Simulation summary

Compound  Symmetry  Functional  Remark  Result
Ti2Pt2GeC  R3m, rhombohedral  DFT (PBEsol)  doubtful  orientationally averaged electronic relative permittivity εr,∞ 20.54; polarization-averaged long-wavelength refractive index 4.532
ordered W0.25Mo0.75  Immm, orthorhombic  DFT-LDA  -  calculated bandgap energy 0.0 eV
V5Sn intermetallic  Cmmm, orthorhombic  r2SCAN meta-GGA  -  V/N 14 A^3/atom
Zn4Se3Te  Cm  PET-MAD-S 1.6 (machine-learned potential)  -  Hill shear modulus 27.28 GPa; Young's modulus (Voigt–Reuss–Hill average) 70.42 GPa; highest zone-center phonon frequency of the computed cell 212.5 1/cm; ν (Hill average) 0.291; longitudinal wave velocity of the polycrystalline aggregate 4.148 km/s; transverse acoustic velocity vT in polycrystalline form 2.253 km/s